Calculated properties

Q: What does r²SCAN+U fit to orders give for AgNiF3 in R-3c?
A: The magnon bandwidth by the fit to orders is 51 meV, the Curie-Weiss temperature by the fit to orders is -208 K, the magnon speed by the fit to orders is 17.8 km/s and the mean-field Néel temperature by the fit to orders is 199 K.